When cubic Hf<sub>3</sub>N<sub>4</sub> (space group Fd-3m) is calculated with DFT-LDA (remark: doubtful: it includes the strain energy of another functional's geometry), the ΔH<sub>f</sub> is -1.99 eV per atom.